Computed values

platinum diselenide (PtSe2), two-dimensional (2D) nanosheet; GGA-PBEsol; mean in-plane stiffness (2D Young's modulus): 68.49 N/m
Ge3Si3N8 in C2; PBE0@PBE; calculated E_g (direct): 5.324 eV
Mg4O5Zn in R-3m, -1.5% [0001] uniaxial strain; GGA-PBEsol; unit cell dimension a: 2.997 Å; c: 35.97 Å; mass density: 4.318 g/cm³; nearest-neighbor distance averaged over all atoms: 2.100 Å; min. O–1NN distance: 2.087 Å; largest O–ligand distance in the first coordination shell: 2.128 Å
O6Si2Ti in C222; LDA; mean atomic volume: 15.5 Å3/atom
Mg3O7Ti2 in Cmc21, +2.4% biaxial strain parallel to (001), zero out-of-plane strain; GGA-PBEsol; reciprocal of the direction-averaged inverse hole effective mass: 1.128 mₑ; energy difference ΔE with respect to the unstrained lattice: 12.19 meV per atom; direction-averaged in-plane stress σ_ip (positive for tension): 8.120 GPa
LaNaO6Zr2 in Fm-3m; GW (G₀W₀@PBE) (remark: doubtful: the step to a band edge, which was taken from another method's bands, may not hold here); calculated E_g (direct): 3.974 eV
AuCuF2O4, two-dimensional (2D) nanosheet; r²SCAN; CBM depth below vacuum: 6.04 eV
AlGa2N4Sc in R3m; optB88-vdW; calculated energy band gap: 1.22 eV